{"formula": "rhombohedral SnMnF6", "sg": "R-3, No. 148", "xc": "r²SCAN+U", "one-dimensional rms displacement of Mn atoms at 298 K [angstrom]": 0.105, "one-dimensional rms displacement of Sn atoms at 298 K [angstrom]": 0.096, "one-dimensional rms displacement of F atoms at 298 K [angstrom]": 0.137}
{"formula": "monoclinic FeLa4OS6", "sg": "Cm, No. 8", "xc": "r²SCAN", "one-dimensional rms displacement of La atoms at 298 K [angstrom]": 0.107, "one-dimensional rms displacement of Fe atoms at 298 K [angstrom]": 0.112, "one-dimensional rms displacement of O atoms at 298 K [angstrom]": 0.093, "one-dimensional rms displacement of S atoms at 298 K [angstrom]": 0.109}
{"formula": "orthorhombic Nb2Mg3O8", "sg": "Cmce, No. 64", "xc": "r²SCAN", "one-dimensional rms displacement of Mg atoms at 298 K [angstrom]": 0.076, "one-dimensional rms displacement of Nb atoms at 298 K [angstrom]": 0.064, "one-dimensional rms displacement of O atoms at 298 K [angstrom]": 0.083}
{"formula": "triclinic Ge4SeS3", "sg": "P-1, No. 2", "xc": "r²SCAN+rVV10", "one-dimensional rms displacement of Ge atoms at 298 K [angstrom]": 0.118, "one-dimensional rms displacement of Se atoms at 298 K [angstrom]": 0.110, "one-dimensional rms displacement of S atoms at 298 K [angstrom]": 0.114}
{"formula": "trigonal IrPtCaO6", "sg": "P-31c, No. 163", "xc": "r²SCAN", "one-dimensional rms displacement of Ca atoms at 298 K [angstrom]": 0.084, "one-dimensional rms displacement of Pt atoms at 298 K [angstrom]": 0.064, "one-dimensional rms displacement of Ir atoms at 298 K [angstrom]": 0.065, "one-dimensional rms displacement of O atoms at 298 K [angstrom]": 0.087}
{"formula": "Rb2TiBr6", "sg": "Fm-3m", "xc": "r²SCAN+rVV10", "one-dimensional rms displacement of Rb atoms at 298 K [angstrom]": 0.186, "one-dimensional rms displacement of Ti atoms at 298 K [angstrom]": 0.142, "one-dimensional rms displacement of Br atoms at 298 K [angstrom]": 0.170}
{"formula": "ZnAlSbTe", "sg": "R3m", "xc": "r²SCAN+rVV10", "one-dimensional rms displacement of Zn atoms at 298 K [angstrom]": 0.123, "one-dimensional rms displacement of Al atoms at 298 K [angstrom]": 0.107, "one-dimensional rms displacement of Sb atoms at 298 K [angstrom]": 0.101, "one-dimensional rms displacement of Te atoms at 298 K [angstrom]": 0.103}
{"formula": "tetragonal SnHg2SiP4", "sg": "I-4, No. 82", "xc": "r²SCAN", "one-dimensional rms displacement of Hg atoms at 298 K [angstrom]": 0.134, "one-dimensional rms displacement of Sn atoms at 298 K [angstrom]": 0.092, "one-dimensional rms displacement of Si atoms at 298 K [angstrom]": 0.086, "one-dimensional rms displacement of P atoms at 298 K [angstrom]": 0.095}
{"formula": "triclinic ZnCoPO5H", "sg": "P-1, No. 2", "xc": "r²SCAN+U", "one-dimensional rms displacement of Zn atoms at 298 K [angstrom]": 0.100, "one-dimensional rms displacement of Co atoms at 298 K [angstrom]": 0.087, "one-dimensional rms displacement of H atoms at 298 K [angstrom]": 0.162, "one-dimensional rms displacement of P atoms at 298 K [angstrom]": 0.078, "one-dimensional rms displacement of O atoms at 298 K [angstrom]": 0.102}
{"formula": "Ca2Cr3O8", "sg": "P-1", "xc": "r²SCAN+U", "one-dimensional rms displacement of Ca atoms at 298 K [angstrom]": 0.077, "one-dimensional rms displacement of Cr atoms at 298 K [angstrom]": 0.065, "one-dimensional rms displacement of O atoms at 298 K [angstrom]": 0.078}
{"formula": "hexagonal Ru3W", "sg": "P-6m2, No. 187", "xc": "r²SCAN", "one-dimensional rms displacement of W atoms at 298 K [angstrom]": 0.060, "one-dimensional rms displacement of Ru atoms at 298 K [angstrom]": 0.055}
{"formula": "orthorhombic ScNaCs2P2", "sg": "Ibam, No. 72", "xc": "r²SCAN+rVV10", "one-dimensional rms displacement of Cs atoms at 298 K [angstrom]": 0.149, "one-dimensional rms displacement of Na atoms at 298 K [angstrom]": 0.136, "one-dimensional rms displacement of Sc atoms at 298 K [angstrom]": 0.101, "one-dimensional rms displacement of P atoms at 298 K [angstrom]": 0.113}
{"formula": "hexagonal perovskite Ru2TmBa3O9", "xc": "r²SCAN", "one-dimensional rms displacement of Ba atoms at 298 K [angstrom]": 0.088, "one-dimensional rms displacement of Tm atoms at 298 K [angstrom]": 0.059, "one-dimensional rms displacement of Ru atoms at 298 K [angstrom]": 0.056, "one-dimensional rms displacement of O atoms at 298 K [angstrom]": 0.092}
{"formula": "rhombohedral CoAgS2", "sg": "R-3m, No. 166", "xc": "r²SCAN", "one-dimensional rms displacement of Ag atoms at 298 K [angstrom]": 0.157, "one-dimensional rms displacement of Co atoms at 298 K [angstrom]": 0.069, "one-dimensional rms displacement of S atoms at 298 K [angstrom]": 0.077}
{"formula": "tetragonal Fe2RaSe4", "sg": "I4/m, No. 87", "xc": "r²SCAN+rVV10", "one-dimensional rms displacement of Ra atoms at 298 K [angstrom]": 0.161, "one-dimensional rms displacement of Fe atoms at 298 K [angstrom]": 0.109, "one-dimensional rms displacement of Se atoms at 298 K [angstrom]": 0.120}
{"formula": "Sr4SeS3", "sg": "C2/m", "xc": "r²SCAN+rVV10", "one-dimensional rms displacement of Sr atoms at 298 K [angstrom]": 0.091, "one-dimensional rms displacement of Se atoms at 298 K [angstrom]": 0.091, "one-dimensional rms displacement of S atoms at 298 K [angstrom]": 0.093}